Calculated properties

Formula	Space group	Case	Method	Result
LaCu2BiO2Se2	P4mm	-	DFT-HSE06	calculated max. energy gap near EF 1.030 eV; calculated HOMO-LUMO gap 1.030 eV
Ge3 Ti2 Zn1(010)	Amm2, #38	film 3.7 angstroms in thickness	DFT-PBEsol	density of electronic states g(E) within roughly 0.2 eV on either side of the Fermi level 0.930 states/eV per atom
Mo2 Ta1 W5	Pbam, #55	neutral W_Ta center, 32 atoms/cell	DFT-r2SCAN	mean outward relaxation of the nearest neighbours around the defect -0.016 angstrom; largest displacement of a host atom 0.019 angstrom
cesium hydrosulfide (CsHS)	I4/m, #87	(101)-oriented surface, film 12.0 angstroms in thickness	rMS-RPBEl	valence band maximum below the vacuum level 4.31 eV